First-principles data

At the DFT-r2SCAN level, the O_i–O_i complex in beta-Si3N4 (space group P63/m, No. 176) (charge -1, C1 symmetry, atom: the defect's O with the longer distance to its nearest Si, with 2 Si as neighbours) shows an on-site force constant along the stiffest axis (all other atoms fixed) of 46.1 eV/Å², an on-site IFC (intermediate axis, other atoms fixed) of 19.0 eV/Å² and an on-site force constant along the softest direction (all other atoms fixed) of 10.9 eV/Å².